First-principles data

* Sc5Sb4Se [R-3m]: DFT-r2SCAN mean atomic volume 24 A^3/atom
* ordered Mg0.5Cd0.5Te0.5Se0.5 [R3m]: DFT-r2SCAN mean atomic volume 31 A^3/atom
* ZnHfO3 [R-3c]: DD-RSH-CAM with spin-orbit coupling computed energy band gap 6.4 eV
* PdLu3 [Pnma]: DFT-r2SCAN formation energy per atom -0.5 eV atom⁻¹
* Ba24CoMo7O48 [P-1]: DFT-r2SCAN mean atomic volume 16 A^3/atom
* BaCa2O3 [P-3m1], Na on Ba's site: r2SCAN, against HSE06's band edges donor transition level below the conduction band minimum 3.36 eV, acceptor CTL w.r.t. VBM 0.58 eV, deepest defect energy level (above the VBM or below the CBM, whichever is closer) 0.58 eV
* breithauptite (NiSb) [P63/mmc]: revTPSS net magnetization 0.0 Bohr magnetons per atom
* β-Ga2Se3, start: r²SCAN: GW (G0W0@r2SCAN) computed energy band gap 2.5 eV [lab value: band gap = 1.98 eV (β, 300 K, indirect, optical absorption)]
* KGe3As3 [Pnma]: DFT-HSE06 computed energy band gap 1.1 eV
* SnPd6Sb(100) surface [P4/mmm]: DFT-r2SCAN E_vac − E_F 4.6 eV
* NbLaN2(111) surface [Pnma]: DFT-r2SCAN E_vac − E_F 2.9 eV
* Fe6SiB2 [Immm], (110) surface: DFT-r2SCAN surface energy γ 2.3 J m-2